Calculated properties

Ba3MnSn2O9 (P-3m1) by r2SCAN+U -> density of states effective mass for electrons 0.61 m_0, N_C (300 K) 1.2e+19 cm⁻³, energy difference from the first conduction band to the next with the same spin 0.52 eV, hole mass 2.2 m_0, valence band DOS mass 6.2 m_0, N_v at 300 K 3.9e+20 cm⁻³